Relaxed structures from a DFT study of Si on Sb's site at the Al core of the 30° Shockley partial in AlSb (F-43m)

They can include metastable forms and reference structures, such as a clean host or a free molecule. Learned potentials proposed many of the starting structures, and made any amorphous part.

The defect in the dipole's cell (Al288Sb287Si, charge -1), relaxed in r2SCAN:
576
Lattice="23.3494 -21.4254 1.0394 22.1577 21.4254 -0.9375 0 0 17.4789" pbc="T T T"
Sb 13.609 10.258 -0.399
Al 16.152 11.138 -0.262
Al 31.292 11.135 -0.329
Sb 18.73 6.685 -0.21
Sb 26.312 6.663 -0.176
Al 28.829 7.545 -0.235
Al 21.262 7.563 -0.174
Sb 21.229 10.238 -0.19
Sb 28.789 10.22 -0.242
Al 23.755 11.121 -0.185
Sb 16.179 13.818 -0.234
Al 18.718 14.701 -0.156
Al 26.272 14.686 -0.18
Sb 23.875 3.103 -0.088
Al 18.803 4.013 -0.137
Al 26.395 3.987 -0.109
Sb 23.753 13.797 -0.146
Sb 18.786 17.377 -0.064
Sb 26.297 17.363 -0.096
Al 24.007 0.43 0.044
Al 16.573 0.459 0.048
Al 21.323 18.283 -0.037
Sb 14.117 -0.487 0.137
Al 31.716 0.392 0.075
Al 14.14 -3.169 0.3
Al 29.275 -3.102 0.269
Sb 31.91 -7.549 0.424
Sb 34.443 -3.878 0.439
Al 11.683 -6.87 0.5
Al 34.436 -6.576 0.53
Sb 11.71 -4.239 0.508
Sb 9.133 -7.634 0.642
Al 6.641 -3.151 0.772
Al 37.008 -3.049 0.905
Sb 6.695 -0.457 0.932
Al 4.246 0.487 1.045
Sb 44.894 -0.461 1.166
Al 42.39 0.445 1.232
Sb 4.606 3.144 1.32
Sb 37.14 -0.393 1.368
Al 7.174 4.017 1.394
Sb 7.236 6.696 1.495
Al 37.555 4.058 1.618
Sb 37.611 6.726 1.656
Al 9.787 7.558 1.702
Sb 12.439 3.077 1.827
Sb 35.063 3.209 1.817
Al 32.584 7.612 1.805
Sb 32.565 10.275 1.832
Al 12.341 11.188 1.76
Sb 14.91 6.687 1.869
Sb 30.094 6.668 1.939
Sb 17.428 10.249 1.936
Sb 10.436 -0.669 1.998
Al 14.968 4.01 1.954
Al 30.181 3.986 2.004
Sb 22.528 6.67 2.019
Al 17.448 7.572 1.961
Al 25.051 7.552 2.009
Sb 25.013 10.227 1.996
Al 19.963 11.131 1.993
Al 27.532 11.109 1.952
Sb 19.975 13.808 2.031
Sb 27.52 13.782 1.987
Al 22.503 14.698 2.049
Si 32.747 -0.446 2.138
Sb 20.078 3.115 2.071
Sb 27.665 3.098 2.073
Al 22.604 3.996 2.084
Sb 22.557 17.375 2.141
Al 25.08 18.281 2.116
Sb 25.308 -0.458 2.223
Al 20.241 0.446 2.246
Al 27.83 0.418 2.187
Sb 17.731 -0.449 2.293
Al 12.82 0.45 2.254
Sb 20.397 -18.299 2.396
Al 22.914 -17.39 2.358
Sb 22.989 -14.714 2.442
Al 22.989 -6.687 2.449
Sb 22.929 -4.014 2.376
Al 17.877 -3.122 2.405
Al 25.453 -3.128 2.381
Al 17.96 -13.813 2.506
Al 25.516 -13.819 2.452
Sb 17.972 -11.14 2.533
Sb 25.547 -11.141 2.483
Al 20.488 -10.251 2.484
Al 28.079 -10.246 2.53
Sb 20.468 -7.577 2.466
Sb 28.08 -7.569 2.5
Sb 15.376 -4.031 2.5
Sb 30.595 -3.978 2.477
Al 33.07 -2.851 2.497
Al 15.418 -6.708 2.551
Al 30.611 -6.65 2.58
Al 10.398 -3.284 2.62
Al 34.877 0.632 2.571
Sb 33.164 -11.171 2.689
Al 12.932 -10.293 2.675
Sb 12.919 -7.628 2.711
Sb 35.71 -7.543 2.739
Al 7.872 -6.759 2.842
Sb 7.884 -4.093 2.905
Al 38.258 -6.688 2.978
Al 8.161 0.459 3.002
Sb 38.313 -4.011 3.066
Al 40.874 -3.14 3.167
Sb 3.077 -0.46 3.238
Al 0.582 0.458 3.3
Sb 41.129 -0.469 3.392
Al 38.62 0.399 3.488
Sb 8.499 3.086 3.563
Sb 38.796 3.099 3.751
Al 11.077 3.917 3.944
Sb 11.073 6.621 3.917
Al 36.36 7.602 3.859
Al 33.856 4.16 3.995
Sb 33.826 6.805 3.993
Al 13.608 7.562 4.03
Sb 13.609 10.257 3.971
Al 31.308 11.134 4.037
Al 28.838 7.557 4.128
Sb 28.797 10.233 4.127
Al 16.149 11.144 4.109
Sb 16.168 13.827 4.138
Al 31.615 0.335 4.166
Sb 16.256 3.115 4.18
Sb 31.43 3.062 4.168
Al 18.793 4.002 4.237
Al 26.397 3.989 4.246
Sb 18.724 6.677 4.161
Sb 26.321 6.666 4.19
Al 21.257 7.56 4.197
Sb 21.23 10.236 4.179
Al 23.757 11.123 4.185
Sb 23.765 13.802 4.222
Al 18.709 14.703 4.218
Al 26.287 14.694 4.189
Sb 23.88 3.106 4.277
Sb 18.766 17.38 4.315
Sb 26.339 17.375 4.27
Al 21.301 18.282 4.338
Sb 21.538 -0.453 4.419
Sb 29.065 -0.447 4.406
Al 24.047 0.435 4.397
Al 16.408 0.451 4.446
Sb 24.162 -18.289 4.538
Al 19.135 -17.403 4.597
Al 26.697 -17.382 4.552
Sb 26.779 -14.706 4.641
Al 21.724 -13.823 4.634
Sb 24.258 -7.578 4.643
Sb 19.149 -4.018 4.586
Sb 26.735 -4.018 4.588
Al 21.661 -3.125 4.552
Al 29.263 -3.108 4.614
Sb 13.878 -0.468 4.564
Sb 19.208 -14.722 4.673
Al 29.318 -13.816 4.709
Sb 21.747 -11.145 4.666
Sb 29.359 -11.133 4.728
Al 16.715 -10.258 4.73
Al 24.271 -10.253 4.663
Sb 16.695 -7.587 4.72
Al 19.207 -6.691 4.653
Al 26.788 -6.689 4.669
Sb 34.463 -3.867 4.736
Al 14.097 -3.139 4.675
Sb 14.211 -11.165 4.827
Al 31.9 -10.234 4.847
Sb 31.918 -7.542 4.786
Al 11.624 -6.698 4.878
Al 34.446 -6.568 4.878
Sb 11.589 -3.999 4.893
Sb 9.128 -7.621 5.012
Al 6.707 -3.156 5.137
Sb 6.973 -0.472 5.242
Al 35.083 0.705 5.189
Al 37.039 -3.093 5.254
Al 4.443 0.456 5.376
Sb 44.81 -0.46 5.559
Al 42.307 0.448 5.632
Sb 37.408 -0.467 5.705
Sb 4.637 3.129 5.679
Al 7.193 4.008 5.744
Sb 7.247 6.69 5.852
Al 37.59 4.073 5.953
Sb 37.623 6.738 6.024
Sb 35.107 3.219 6.125
Al 9.793 7.558 6.063
Al 12.34 11.192 6.127
Sb 12.398 3.051 6.22
Sb 14.897 6.668 6.243
Al 32.58 7.617 6.204
Sb 32.563 10.279 6.214
Al 14.945 3.985 6.332
Al 30.163 3.983 6.325
Sb 30.09 6.666 6.305
Al 17.439 7.562 6.331
Sb 17.425 10.241 6.302
Al 27.531 11.104 6.323
Sb 32.935 -0.394 6.447
Sb 20.084 3.115 6.437
Sb 27.65 3.103 6.44
Sb 22.53 6.67 6.387
Al 25.054 7.55 6.374
Sb 25.012 10.224 6.365
Al 19.961 11.125 6.361
Sb 19.979 13.803 6.395
Sb 27.514 13.776 6.363
Al 22.507 14.697 6.414
Al 22.609 3.996 6.451
Sb 22.565 17.374 6.498
Al 25.088 18.286 6.471
Sb 17.761 -0.454 6.595
Sb 25.284 -0.46 6.61
Al 20.263 0.446 6.579
Al 27.794 0.428 6.567
Al 22.901 -17.39 6.732
Sb 20.379 -18.297 6.769
Sb 22.982 -14.713 6.812
Al 25.509 -13.813 6.823
Sb 20.467 -7.574 6.843
Al 22.988 -6.688 6.822
Sb 15.378 -4.038 6.841
Sb 22.926 -4.015 6.753
Sb 30.594 -3.98 6.836
Al 17.879 -3.127 6.759
Al 25.45 -3.13 6.752
Al 12.665 0.431 6.806
Al 17.971 -13.806 6.873
Sb 17.975 -11.134 6.908
Sb 25.545 -11.136 6.852
Al 20.49 -10.248 6.857
Al 28.08 -10.245 6.901
Sb 28.082 -7.567 6.868
Al 15.423 -6.713 6.905
Al 30.618 -6.659 6.945
Al 33.132 -3.028 6.872
Al 12.932 -10.298 7.01
Sb 12.922 -7.634 7.005
Sb 33.166 -11.171 7.055
Sb 35.704 -7.537 7.103
Al 7.866 -6.77 7.221
Al 10.372 -3.28 7.195
Sb 7.862 -4.108 7.312
Al 38.252 -6.686 7.36
Sb 38.297 -4.006 7.461
Al 40.856 -3.13 7.549
Sb 3.121 -0.453 7.529
Al 0.62 0.459 7.613
Al 8.001 0.488 7.558
Sb 10.368 -0.662 7.811
Sb 41.045 -0.454 7.817
Al 38.532 0.472 7.952
Sb 8.461 3.117 7.954
Sb 38.778 3.147 8.134
Al 36.357 7.609 8.227
Al 11.054 3.933 8.326
Al 33.868 4.042 8.342
Sb 11.063 6.632 8.289
Sb 13.608 10.258 8.337
Sb 33.85 6.718 8.353
Al 13.603 7.565 8.398
Al 31.293 11.133 8.409
Sb 16.277 3.116 8.546
Sb 31.39 3.124 8.533
Sb 18.73 6.685 8.529
Al 28.831 7.542 8.499
Sb 21.229 10.237 8.55
Sb 28.79 10.217 8.497
Al 16.152 11.137 8.477
Sb 16.179 13.817 8.503
Al 31.612 0.458 8.602
Al 18.803 4.013 8.602
Al 26.393 3.989 8.621
Sb 26.312 6.663 8.562
Al 21.262 7.563 8.565
Al 23.755 11.121 8.555
Sb 23.753 13.797 8.593
Al 18.719 14.701 8.582
Al 26.272 14.685 8.561
Sb 26.297 17.362 8.643
Sb 29.098 -0.451 8.749
Sb 23.875 3.103 8.65
Sb 18.786 17.377 8.672
Al 21.324 18.283 8.701
Sb 21.495 -0.452 8.8
Al 24.011 0.431 8.778
Al 16.573 0.459 8.789
Sb 24.171 -18.29 8.897
Al 26.707 -17.386 8.908
Al 21.648 -3.123 8.924
Sb 14.117 -0.487 8.877
Al 19.136 -17.397 8.975
Sb 19.208 -14.717 9.046
Sb 26.782 -14.71 9
Al 21.725 -13.821 9.007
Sb 21.751 -11.144 9.037
Al 24.275 -10.251 9.035
Sb 24.264 -7.576 9.012
Al 19.193 -6.688 9.025
Al 26.794 -6.687 9.038
Sb 19.132 -4.013 8.958
Sb 26.744 -4.013 8.955
Al 14.14 -3.17 9.04
Al 29.277 -3.116 8.987
Al 29.323 -13.829 9.072
Sb 29.359 -11.145 9.095
Al 16.704 -10.257 9.101
Sb 16.678 -7.583 9.093
Sb 34.46 -3.903 9.15
Sb 14.188 -11.143 9.197
Al 31.898 -10.247 9.216
Sb 31.91 -7.554 9.159
Al 11.683 -6.871 9.24
Sb 11.71 -4.239 9.248
Al 34.444 -6.603 9.261
Sb 9.134 -7.635 9.382
Al 6.641 -3.151 9.512
Al 37.019 -3.064 9.647
Sb 6.695 -0.457 9.672
Al 4.245 0.487 9.784
Sb 44.894 -0.461 9.904
Al 42.391 0.446 9.967
Sb 37.185 -0.403 10.105
Sb 4.606 3.144 10.059
Al 7.174 4.016 10.134
Sb 7.236 6.695 10.235
Al 37.572 4.073 10.356
Sb 37.615 6.737 10.395
Al 9.787 7.556 10.441
Al 32.587 7.609 10.544
Al 12.342 11.18 10.5
Sb 12.439 3.077 10.566
Sb 35.067 3.252 10.552
Sb 14.909 6.688 10.608
Sb 32.566 10.273 10.571
Sb 10.435 -0.669 10.737
Al 14.968 4.01 10.693
Al 30.166 3.99 10.746
Sb 30.095 6.669 10.68
Al 17.448 7.572 10.7
Al 25.052 7.551 10.748
Sb 17.428 10.249 10.675
Sb 25.013 10.226 10.736
Al 19.962 11.131 10.732
Al 27.533 11.105 10.692
Sb 27.52 13.78 10.727
Sb 20.079 3.115 10.81
Sb 27.656 3.103 10.813
Al 22.605 3.995 10.824
Sb 22.528 6.669 10.758
Sb 19.975 13.808 10.77
Al 22.503 14.698 10.788
Sb 32.732 -0.45 10.867
Al 27.822 0.429 10.928
Sb 22.557 17.375 10.88
Al 25.08 18.281 10.856
Sb 25.306 -0.459 10.964
Sb 17.733 -0.448 11.033
Al 20.244 0.446 10.985
Al 12.82 0.45 10.993
Sb 20.395 -18.298 11.134
Al 22.914 -17.391 11.097
Sb 22.93 -4.014 11.116
Al 17.877 -3.122 11.144
Al 25.455 -3.129 11.122
Sb 22.988 -14.715 11.181
Al 17.966 -13.809 11.245
Al 25.515 -13.821 11.191
Sb 25.544 -11.144 11.222
Al 20.49 -10.249 11.224
Sb 20.469 -7.575 11.206
Sb 28.072 -7.579 11.24
Al 22.99 -6.687 11.189
Sb 15.376 -4.032 11.239
Sb 30.564 -4.006 11.22
Sb 17.974 -11.136 11.273
Al 28.077 -10.255 11.27
Al 15.418 -6.708 11.29
Al 30.606 -6.681 11.32
Al 33.093 -3.071 11.27
Sb 33.163 -11.174 11.429
Al 12.933 -10.294 11.415
Al 10.398 -3.285 11.359
Al 35.048 0.714 11.373
Sb 12.919 -7.629 11.45
Sb 35.713 -7.551 11.48
Al 7.872 -6.76 11.581
Sb 7.884 -4.094 11.645
Al 38.262 -6.696 11.719
Al 8.16 0.459 11.741
Sb 38.32 -4.018 11.808
Al 40.881 -3.143 11.907
Sb 3.076 -0.461 11.977
Al 0.581 0.458 12.039
Sb 41.146 -0.473 12.135
Al 38.646 0.398 12.24
Sb 8.499 3.086 12.302
Sb 38.797 3.1 12.492
Al 36.362 7.603 12.603
Al 11.076 3.917 12.683
Sb 11.073 6.621 12.657
Sb 33.825 6.811 12.738
Sb 13.608 10.256 12.713
Al 33.868 4.168 12.752
Al 13.608 7.561 12.77
Al 16.15 11.141 12.849
Al 31.308 11.133 12.777
Sb 16.256 3.116 12.919
Sb 31.425 3.099 12.924
Sb 18.724 6.677 12.9
Sb 26.321 6.666 12.931
Al 21.257 7.559 12.936
Al 28.84 7.552 12.875
Sb 21.23 10.236 12.918
Sb 28.798 10.228 12.868
Al 23.757 11.123 12.925
Sb 16.169 13.824 12.88
Al 26.287 14.694 12.928
Sb 23.88 3.106 13.019
Al 18.794 4.002 12.976
Al 26.396 3.99 12.996
Sb 23.765 13.802 12.961
Al 18.71 14.702 12.958
Sb 26.339 17.375 13.009
Al 24.05 0.435 13.144
Al 31.534 0.402 13.101
Sb 18.768 17.378 13.057
Al 21.303 18.281 13.078
Sb 21.541 -0.453 13.16
Sb 29.026 -0.459 13.162
Al 16.409 0.451 13.185
Sb 24.161 -18.289 13.277
Al 19.138 -17.402 13.337
Al 26.697 -17.384 13.292
Sb 19.15 -4.018 13.325
Sb 26.733 -4.02 13.33
Al 21.662 -3.124 13.292
Sb 13.878 -0.468 13.303
Sb 19.209 -14.721 13.413
Sb 26.777 -14.707 13.38
Al 21.726 -13.823 13.374
Al 29.317 -13.819 13.449
Sb 21.747 -11.145 13.406
Al 24.272 -10.253 13.403
Sb 24.258 -7.578 13.383
Al 19.207 -6.691 13.393
Al 26.788 -6.692 13.412
Al 14.097 -3.139 13.414
Al 29.264 -3.121 13.378
Sb 29.357 -11.137 13.469
Al 16.716 -10.257 13.47
Sb 16.695 -7.586 13.459
Sb 31.914 -7.55 13.532
Sb 34.478 -3.902 13.521
Sb 14.211 -11.164 13.568
Al 31.898 -10.243 13.589
Al 11.624 -6.699 13.617
Al 34.45 -6.603 13.63
Sb 11.589 -4 13.632
Sb 9.128 -7.622 13.751
Al 6.706 -3.156 13.876
Al 37.06 -3.098 13.998
Sb 6.973 -0.472 13.982
Al 35.099 0.705 13.992
Al 4.442 0.456 14.115
Sb 44.814 -0.461 14.301
Al 42.312 0.448 14.379
Sb 4.636 3.129 14.419
Sb 37.428 -0.473 14.454
Al 7.192 4.008 14.484
Sb 7.246 6.69 14.592
Al 37.597 4.072 14.7
Sb 37.625 6.737 14.767
Al 9.793 7.557 14.804
Sb 35.109 3.229 14.885
Al 12.34 11.19 14.872
Sb 12.398 3.051 14.959
Sb 14.897 6.668 14.983
Al 32.577 7.619 14.951
Sb 17.425 10.24 15.043
Sb 32.563 10.281 14.955
Al 14.945 3.984 15.072
Al 30.167 3.977 15.111
Sb 22.53 6.67 15.126
Sb 30.091 6.662 15.055
Al 25.053 7.55 15.116
Al 17.439 7.561 15.07
Sb 25.012 10.224 15.105
Al 19.961 11.125 15.101
Al 27.531 11.104 15.062
Sb 19.979 13.802 15.136
Sb 27.514 13.776 15.102
Sb 20.084 3.115 15.177
Sb 27.651 3.1 15.187
Al 22.609 3.996 15.193
Al 22.507 14.697 15.153
Sb 22.565 17.374 15.239
Al 25.088 18.286 15.21
Sb 17.761 -0.454 15.334
Sb 32.955 -0.376 15.264
Al 20.263 0.446 15.318
Al 27.796 0.427 15.35
Sb 25.285 -0.461 15.358
Sb 20.379 -18.297 15.51
Al 22.901 -17.39 15.472
Sb 22.926 -4.015 15.492
Al 17.879 -3.127 15.498
Al 25.449 -3.13 15.498
Al 12.664 0.431 15.546
Sb 22.982 -14.713 15.552
Al 17.972 -13.806 15.614
Al 25.509 -13.812 15.563
Sb 17.975 -11.134 15.648
Sb 25.546 -11.136 15.592
Al 20.491 -10.248 15.597
Al 28.08 -10.244 15.642
Sb 20.467 -7.574 15.582
Sb 28.082 -7.566 15.611
Al 15.423 -6.713 15.645
Al 22.988 -6.688 15.563
Sb 15.378 -4.038 15.58
Sb 30.594 -3.977 15.593
Al 33.134 -3.025 15.639
Sb 12.922 -7.634 15.745
Al 30.618 -6.656 15.691
Sb 33.165 -11.173 15.798
Al 12.932 -10.298 15.751
Sb 35.703 -7.539 15.861
Al 10.372 -3.28 15.934
Al 7.866 -6.77 15.96
Al 38.253 -6.688 16.102
Sb 7.862 -4.108 16.052
Sb 38.299 -4.011 16.209
Al 40.857 -3.132 16.291
Sb 3.122 -0.453 16.269
Al 8.001 0.488 16.297
Al 0.621 0.459 16.355
Sb 10.368 -0.661 16.55
Sb 41.046 -0.456 16.561
Al 38.529 0.461 16.719
Sb 8.461 3.117 16.693
Sb 38.779 3.139 16.879
Sb 11.064 6.631 17.03
Al 36.355 7.608 16.97
Al 11.054 3.932 17.065
Al 33.859 4.042 17.111
Sb 33.849 6.718 17.096
Al 13.603 7.564 17.139
Sb 16.277 3.116 17.286
Sb 31.402 3.072 17.292
Sb 21.491 -0.452 17.539
Sb 29.143 -0.439 17.503
Sb 24.171 -18.289 17.637
Al 26.707 -17.386 17.647
Al 19.134 -17.398 17.717
Sb 26.782 -14.709 17.74
Al 21.725 -13.822 17.747
Sb 19.131 -4.014 17.697
Sb 26.745 -4.01 17.696
Al 21.647 -3.124 17.663
Sb 19.207 -14.718 17.787
Al 29.324 -13.828 17.812
Sb 21.751 -11.144 17.777
Sb 29.359 -11.143 17.836
Al 16.703 -10.258 17.841
Al 24.275 -10.251 17.775
Sb 16.678 -7.583 17.833
Sb 24.265 -7.576 17.752
Al 19.193 -6.689 17.765
Al 26.794 -6.683 17.78
Sb 14.188 -11.144 17.937
Al 31.897 -10.241 17.957
